{"compound": "4H-SiC", "system": "C self-interstitial neighboring vanadium at the Si position, 4H polytype, charge +2, spin 1/2, on the quasi-cubic site of Si, about Cs symmetry, nucleus: C with 1 C at 1.44 Å and 3 Si at 1.90 to 1.99 Å, 2.92 Å from the atom with the most spin", "method": "hybrid DFT (HSE06)", "smallest-magnitude principal component of the carbon-13 HFC tensor [MHz]": 5.34, "intermediate-magnitude principal value of the ¹³C hyperfine tensor [MHz]": -6.08, "largest-magnitude principal component of the carbon-13 HFC tensor [MHz]": -7.84, "core-polarization correction to the ¹³C Fermi-contact hyperfine coupling [MHz]": -3.67}